Relaxed structures from a DFT study of interstitial Cu at the P core of the Lomer edge dislocation in InP (F-43m)

They can include metastable forms and reference structures, such as a clean host or a free molecule. Learned potentials proposed many of the starting structures, and made any amorphous part.

The defect in the dipole's cell (CuIn280P280, net moment 0.7 μB), relaxed in r2SCAN:
561
Lattice="20.6708 -20.9767 -2.0937 20.6722 20.9767 2.0832 0 0 16.707" pbc="T T T"
In 20.74 -18.729 0.019
P 18.742 -17.214 -0.016
P 22.892 -17.247 -0.01
In 21.266 -12.761 0
In 25.405 -12.79 0.001
In 17.203 -12.639 0.001
In 13.128 -12.448 -0.004
P 23.351 -11.257 -0.005
P 27.56 -11.346 -0.005
P 19.28 -11.199 -0.004
P 11.019 -11.095 -0.003
P 15.226 -11.094 -0.002
In 8.947 -6.917 -0.002
In 13.09 -6.916 -0.003
In 17.187 -6.832 -0.004
In 21.201 -6.738 -0.005
In 25.358 -6.733 -0.006
In 29.58 -6.658 -0.007
In 33.785 -6.666 -0.007
P 11.017 -5.535 -0.003
P 6.926 -5.431 -0.002
P 15.109 -5.435 -0.003
P 19.124 -5.228 -0.005
P 23.236 -5.224 -0.006
P 27.415 -5.176 -0.006
P 35.956 -5.188 -0.006
P 31.685 -5.072 -0.007
In 9.659 -1.226 -0.001
In 12.397 -1.228 -0.003
In 5.752 -0.843 0.011
In 16.322 -0.848 -0.004
In 20.476 -0.766 -0.005
In 38.646 -0.766 0.001
In 24.685 -0.734 -0.006
In 34.402 -0.658 -0.008
In 28.955 -0.648 -0.007
In 1.639 -0.766 0.106
P 20.242 -20.21 2.074
In 23.132 -15.772 2.09
In 19.01 -15.742 2.081
P 25.288 -14.309 2.082
P 21.116 -14.247 2.082
P 17.119 -14.087 2.081
In 19.295 -9.751 2.085
In 23.365 -9.753 2.084
In 27.55 -9.796 2.083
In 11.019 -9.691 2.085
In 15.215 -9.692 2.087
P 8.918 -8.323 2.086
P 13.118 -8.322 2.086
P 17.269 -8.254 2.085
P 25.453 -8.254 2.082
P 21.313 -8.218 2.083
P 29.619 -8.212 2.082
In 11.02 -4.127 2.086
In 7.066 -4.018 2.088
In 14.981 -4.017 2.085
In 18.898 -3.764 2.083
In 23.015 -3.737 2.082
In 27.261 -3.66 2.082
In 36.097 -3.675 2.083
In 31.68 -3.518 2.081
P 9.07 -2.574 2.086
P 12.971 -2.58 2.086
P 5.257 -2.277 2.09
P 16.788 -2.281 2.084
P 20.88 -2.22 2.083
P 25.044 -2.205 2.083
P 38.326 -2.222 2.091
P 29.357 -2.111 2.081
P 34.011 -2.118 2.083
In 8.525 2.011 2.09
In 13.545 2.004 2.085
In 4.245 2.193 2.104
In 17.833 2.18 2.084
In 22.012 2.213 2.083
In 37.29 2.248 2.08
In 26.097 2.254 2.082
In 29.916 2.758 2.083
In 33.47 2.755 2.079
P 11.028 3.207 2.086
P 6.478 3.617 2.09
P 15.587 3.609 2.085
P 19.855 3.716 2.084
P 23.982 3.772 2.083
P 27.808 4.073 2.082
P 35.581 4.068 2.078
P 31.695 4.471 2.08
In 8.947 8.009 2.087
In 13.099 8.004 2.086
In 17.318 8.167 2.085
In 21.45 8.201 2.083
In 25.507 8.329 2.083
In 29.582 8.53 2.081
P 11.023 9.601 2.086
P 15.16 9.62 2.086
P 19.366 9.712 2.084
P 23.431 9.773 2.083
P 27.48 9.88 2.081
In 25.519 14.15 2.079
In 17.336 14.224 2.087
In 21.509 14.228 2.082
P 19.465 15.732 2.092
P 23.577 15.763 2.077
In 20.71 -18.756 4.171
P 22.87 -17.259 4.17
P 18.737 -17.206 4.172
In 21.265 -12.768 4.171
In 25.4 -12.798 4.17
In 17.209 -12.652 4.171
In 13.13 -12.449 4.173
P 27.556 -11.35 4.169
P 23.349 -11.26 4.17
P 19.281 -11.204 4.171
P 11.021 -11.096 4.173
P 15.233 -11.103 4.172
In 8.95 -6.919 4.175
In 13.091 -6.915 4.173
In 17.189 -6.83 4.172
In 21.202 -6.737 4.171
In 25.359 -6.732 4.17
In 29.583 -6.656 4.169
In 33.791 -6.662 4.17
P 11.019 -5.535 4.174
P 6.931 -5.435 4.175
P 15.11 -5.434 4.173
P 19.125 -5.227 4.172
P 23.237 -5.224 4.171
P 27.416 -5.175 4.17
P 35.963 -5.183 4.172
P 31.689 -5.07 4.17
In 9.658 -1.225 4.175
In 12.396 -1.228 4.174
In 1.584 -0.76 4.193
In 5.739 -0.845 4.179
In 16.322 -0.848 4.173
In 20.476 -0.766 4.172
In 24.686 -0.734 4.171
In 34.418 -0.652 4.169
In 38.695 -0.734 4.167
In 28.957 -0.648 4.169
P 7.943 0.62 4.175
P 14.111 0.614 4.174
P 3.767 0.74 4.18
P 18.29 0.736 4.172
P 22.483 0.769 4.172
P 26.694 0.836 4.17
P 36.693 0.834 4.167
P 30.575 1.376 4.17
P 32.809 1.376 4.168
In 11.026 4.802 4.175
In 6.664 5.11 4.179
In 15.392 5.1 4.173
In 19.592 5.189 4.172
In 23.709 5.235 4.171
In 27.696 5.506 4.171
In 35.688 5.504 4.167
In 31.692 5.825 4.168
P 8.927 6.443 4.176
P 13.125 6.438 4.174
P 17.436 6.661 4.173
P 21.602 6.728 4.171
P 25.597 6.896 4.171
P 29.588 7.136 4.168
P 33.798 7.135 4.168
In 11.019 11.164 4.175
In 15.16 11.168 4.175
In 19.348 11.213 4.172
In 23.418 11.219 4.171
In 27.494 11.285 4.168
P 17.257 12.712 4.177
P 25.438 12.727 4.167
P 13.092 12.759 4.176
P 21.4 12.755 4.172
In 19.679 17.221 4.175
In 23.83 17.204 4.178
P 21.83 18.735 4.205
P 20.241 -20.21 6.267
In 23.132 -15.772 6.25
In 19.01 -15.742 6.262
P 25.288 -14.309 6.257
P 21.115 -14.247 6.26
P 17.119 -14.086 6.262
In 19.296 -9.752 6.258
In 23.366 -9.753 6.257
In 27.55 -9.796 6.255
In 11.021 -9.692 6.262
In 15.216 -9.692 6.258
P 8.92 -8.324 6.263
P 13.12 -8.323 6.26
P 17.27 -8.254 6.26
P 25.453 -8.254 6.258
P 21.313 -8.218 6.258
P 29.62 -8.213 6.257
In 11.021 -4.128 6.263
In 7.067 -4.018 6.263
In 14.982 -4.017 6.262
In 18.899 -3.764 6.26
In 23.016 -3.737 6.259
In 27.263 -3.66 6.258
In 36.113 -3.662 6.256
In 31.685 -3.515 6.257
P 9.072 -2.576 6.262
P 12.972 -2.58 6.263
P 5.259 -2.279 6.264
P 16.789 -2.281 6.261
P 20.88 -2.22 6.26
P 25.045 -2.205 6.259
P 38.342 -2.206 6.254
P 29.36 -2.111 6.257
P 34.019 -2.115 6.257
In 8.518 2.01 6.263
In 13.544 2.005 6.262
In 4.228 2.19 6.265
In 17.833 2.18 6.26
In 22.012 2.213 6.26
In 26.097 2.254 6.259
In 37.29 2.254 6.255
In 29.916 2.757 6.259
In 33.468 2.756 6.256
P 11.026 3.205 6.262
P 6.47 3.613 6.264
P 15.586 3.609 6.261
P 19.855 3.716 6.261
P 23.982 3.772 6.26
P 27.809 4.072 6.259
P 35.578 4.069 6.255
P 31.693 4.472 6.257
In 8.947 8.011 6.263
In 13.099 8.004 6.262
In 17.319 8.168 6.261
In 21.451 8.202 6.26
In 25.508 8.329 6.259
In 29.583 8.529 6.256
P 11.023 9.601 6.263
P 15.161 9.619 6.263
P 19.367 9.713 6.26
P 23.432 9.774 6.259
P 27.482 9.88 6.256
In 25.529 14.14 6.26
In 17.347 14.234 6.263
In 21.512 14.231 6.261
P 19.474 15.744 6.265
P 23.59 15.744 6.263
In 20.742 -18.73 8.322
In 21.266 -12.761 8.342
In 25.405 -12.79 8.338
In 17.203 -12.639 8.343
P 23.351 -11.257 8.346
P 27.56 -11.346 8.343
P 19.281 -11.199 8.347
P 15.226 -11.094 8.348
In 13.092 -6.917 8.349
In 17.189 -6.832 8.348
In 21.202 -6.738 8.347
In 25.36 -6.733 8.346
In 29.583 -6.657 8.345
In 33.791 -6.662 8.343
P 15.111 -5.436 8.349
P 19.125 -5.228 8.348
P 23.237 -5.224 8.347
P 27.416 -5.176 8.346
P 35.963 -5.183 8.34
P 31.688 -5.071 8.344
In 9.657 -1.226 8.35
In 1.584 -0.759 8.339
In 5.739 -0.845 8.348
In 16.322 -0.848 8.349
In 20.476 -0.766 8.348
In 24.686 -0.734 8.348
In 34.418 -0.652 8.344
In 38.695 -0.734 8.342
In 28.957 -0.648 8.346
P 14.111 0.614 8.35
P 18.29 0.736 8.348
P 22.483 0.769 8.348
P 26.694 0.836 8.347
P 36.693 0.834 8.343
P 30.575 1.376 8.347
P 32.809 1.376 8.344
In 11.026 4.802 8.35
In 6.664 5.11 8.349
In 15.392 5.101 8.35
In 19.592 5.19 8.349
In 23.71 5.236 8.348
In 27.696 5.507 8.347
In 35.688 5.505 8.344
In 31.691 5.826 8.345
P 17.436 6.661 8.35
P 21.602 6.729 8.348
P 25.597 6.897 8.348
P 29.587 7.138 8.346
P 33.798 7.136 8.345
In 19.348 11.213 8.349
In 23.418 11.218 8.348
In 27.498 11.28 8.347
P 17.26 12.714 8.35
P 25.443 12.719 8.347
P 21.4 12.754 8.349
In 19.696 17.236 8.349
In 23.825 17.211 8.348
P 21.838 18.753 8.349
P 18.743 -17.214 8.358
P 22.892 -17.247 8.35
In 13.128 -12.448 8.35
P 11.019 -11.095 8.351
In 8.951 -6.919 8.351
P 11.02 -5.536 8.35
P 6.931 -5.435 8.351
In 12.395 -1.227 8.351
P 7.942 0.62 8.351
P 3.766 0.74 8.35
P 8.926 6.443 8.35
P 13.125 6.438 8.35
In 11.019 11.164 8.351
In 15.162 11.169 8.35
P 13.093 12.759 8.351
In 19.003 -15.712 10.422
In 23.15 -15.739 10.417
P 25.303 -14.294 10.431
P 21.118 -14.236 10.434
P 17.108 -14.07 10.433
In 19.295 -9.751 10.435
In 23.366 -9.752 10.434
In 27.55 -9.796 10.433
In 11.019 -9.691 10.439
In 15.215 -9.691 10.437
P 8.918 -8.323 10.44
P 13.118 -8.322 10.438
P 17.27 -8.254 10.437
P 25.454 -8.254 10.434
P 21.313 -8.218 10.436
P 29.62 -8.213 10.433
In 11.02 -4.128 10.438
In 7.067 -4.017 10.438
In 14.982 -4.018 10.438
In 18.898 -3.765 10.437
In 23.015 -3.737 10.435
In 27.261 -3.66 10.435
In 36.098 -3.674 10.429
In 31.68 -3.518 10.433
P 9.071 -2.575 10.439
P 12.972 -2.581 10.438
P 5.257 -2.276 10.438
P 16.788 -2.281 10.437
P 20.88 -2.22 10.437
P 25.043 -2.206 10.436
P 38.326 -2.222 10.419
P 29.357 -2.112 10.434
P 34.011 -2.118 10.431
In 8.525 2.011 10.436
In 13.545 2.004 10.438
In 4.244 2.193 10.425
In 17.834 2.18 10.437
In 22.012 2.213 10.437
In 37.29 2.249 10.43
In 26.097 2.254 10.435
In 29.916 2.759 10.434
In 33.47 2.755 10.432
P 11.028 3.206 10.438
P 6.478 3.617 10.438
P 15.587 3.609 10.438
P 19.855 3.716 10.437
P 23.982 3.772 10.436
P 27.809 4.073 10.435
P 35.581 4.068 10.433
P 31.695 4.472 10.434
In 8.947 8.009 10.439
In 13.099 8.004 10.438
In 17.319 8.168 10.438
In 21.451 8.202 10.437
In 25.507 8.329 10.436
In 29.582 8.53 10.435
P 11.023 9.601 10.439
P 15.161 9.619 10.438
P 19.367 9.713 10.438
P 23.431 9.774 10.437
P 27.481 9.881 10.438
In 25.529 14.14 10.434
In 17.348 14.234 10.436
In 21.513 14.231 10.436
P 19.475 15.744 10.433
P 23.59 15.744 10.433
P 20.206 -20.213 10.455
In 1.638 -0.767 12.427
In 20.74 -18.549 12.522
P 18.688 -17.164 12.525
P 22.928 -17.198 12.523
In 21.267 -12.759 12.525
In 25.405 -12.788 12.523
In 17.205 -12.639 12.525
In 13.128 -12.448 12.527
P 23.352 -11.255 12.524
P 27.561 -11.345 12.523
P 19.281 -11.199 12.525
P 11.019 -11.095 12.528
P 15.227 -11.095 12.526
In 8.946 -6.917 12.528
In 13.09 -6.916 12.527
In 17.188 -6.832 12.526
In 21.201 -6.738 12.524
In 25.358 -6.733 12.523
In 29.581 -6.658 12.522
In 33.785 -6.666 12.521
P 11.017 -5.535 12.528
P 6.926 -5.431 12.529
P 15.109 -5.435 12.527
P 19.124 -5.228 12.525
P 23.236 -5.224 12.524
P 27.415 -5.176 12.523
P 35.956 -5.188 12.517
P 31.685 -5.072 12.521
In 9.661 -1.225 12.526
In 12.398 -1.23 12.527
In 5.752 -0.843 12.517
In 16.322 -0.849 12.526
In 20.476 -0.766 12.525
In 38.646 -0.765 12.509
In 24.685 -0.734 12.524
In 34.401 -0.658 12.521
In 28.955 -0.648 12.522
P 7.948 0.623 12.526
P 14.111 0.614 12.526
P 3.78 0.749 12.519
P 18.29 0.736 12.525
P 22.483 0.769 12.525
P 26.692 0.836 12.524
P 36.675 0.831 12.517
P 30.571 1.378 12.523
P 32.804 1.376 12.521
In 11.027 4.802 12.527
In 6.665 5.108 12.528
In 15.392 5.1 12.526
In 19.591 5.189 12.526
In 23.709 5.236 12.524
In 27.695 5.506 12.524
In 35.687 5.504 12.52
In 31.691 5.825 12.522
P 8.927 6.442 12.528
P 13.125 6.438 12.527
P 17.436 6.661 12.526
P 21.601 6.728 12.525
P 25.596 6.896 12.524
P 29.587 7.137 12.523
P 33.797 7.135 12.522
In 11.019 11.164 12.527
In 15.16 11.168 12.525
In 19.348 11.213 12.526
In 23.419 11.219 12.525
In 27.494 11.285 12.526
P 17.257 12.712 12.522
P 25.438 12.728 12.527
P 13.092 12.759 12.525
P 21.4 12.755 12.525
In 19.678 17.221 12.524
In 23.83 17.205 12.517
P 21.829 18.735 12.494
P 20.205 -20.212 14.594
In 19.003 -15.712 14.628
In 23.149 -15.739 14.63
P 25.303 -14.294 14.616
P 21.117 -14.236 14.615
P 17.107 -14.071 14.617
In 19.295 -9.751 14.615
In 23.366 -9.752 14.614
In 27.55 -9.796 14.612
In 11.019 -9.691 14.616
In 15.215 -9.691 14.615
P 8.918 -8.322 14.616
P 13.118 -8.322 14.615
P 17.269 -8.253 14.615
P 25.453 -8.254 14.612
P 21.313 -8.218 14.613
P 29.619 -8.213 14.611
In 11.019 -4.128 14.616
In 7.067 -4.016 14.617
In 14.981 -4.018 14.615
In 18.897 -3.765 14.614
In 23.014 -3.737 14.613
In 27.26 -3.661 14.612
In 36.088 -3.681 14.609
In 31.675 -3.52 14.611
P 9.07 -2.572 14.615
P 12.971 -2.581 14.617
P 5.267 -2.259 14.617
P 16.788 -2.281 14.614
P 20.879 -2.22 14.613
P 25.043 -2.205 14.613
P 38.319 -2.231 14.608
P 29.355 -2.111 14.611
P 34.005 -2.12 14.61
In 8.522 2.011 14.617
In 13.545 2.003 14.615
In 4.233 2.182 14.619
In 17.833 2.18 14.614
In 22.011 2.213 14.613
In 37.275 2.233 14.609
In 26.095 2.254 14.612
In 29.913 2.759 14.612
In 33.466 2.756 14.609
P 11.026 3.206 14.616
P 6.47 3.612 14.617
P 15.586 3.609 14.615
P 19.854 3.716 14.614
P 23.981 3.772 14.613
P 27.807 4.073 14.612
P 35.579 4.067 14.609
P 31.692 4.472 14.611
In 8.948 8.01 14.616
In 13.099 8.004 14.615
In 17.318 8.167 14.615
In 21.45 8.201 14.613
In 25.507 8.329 14.613
In 29.582 8.529 14.612
P 11.023 9.601 14.616
P 15.16 9.62 14.615
P 19.366 9.712 14.614
P 23.431 9.773 14.613
P 27.481 9.88 14.613
In 25.519 14.15 14.615
In 17.337 14.224 14.612
In 21.509 14.227 14.615
P 19.465 15.732 14.607
P 23.577 15.762 14.617
P 7.948 0.624 16.707
P 14.111 0.614 16.704
P 3.781 0.749 16.719
P 18.29 0.736 16.702
P 22.483 0.769 16.702
P 26.692 0.835 16.701
P 36.676 0.831 16.701
P 30.571 1.377 16.7
P 32.804 1.375 16.698
In 11.027 4.802 16.705
In 6.665 5.107 16.706
In 15.392 5.1 16.703
In 19.591 5.189 16.703
In 23.709 5.235 16.701
In 27.695 5.506 16.701
In 35.686 5.504 16.698
In 31.691 5.825 16.699
P 8.927 6.443 16.705
P 13.125 6.438 16.704
P 17.435 6.661 16.703
P 21.601 6.728 16.702
P 25.596 6.896 16.701
P 29.586 7.137 16.7
P 33.797 7.135 16.698
In 11.018 11.163 16.704
In 15.158 11.167 16.704
In 19.345 11.211 16.702
In 23.418 11.217 16.701
In 27.494 11.285 16.7
P 17.255 12.711 16.703
P 25.438 12.726 16.701
P 13.09 12.759 16.704
P 21.398 12.752 16.702
In 19.663 17.192 16.703
In 23.863 17.218 16.7
P 21.809 18.749 16.704
Cu 20.706 20.775 16.703
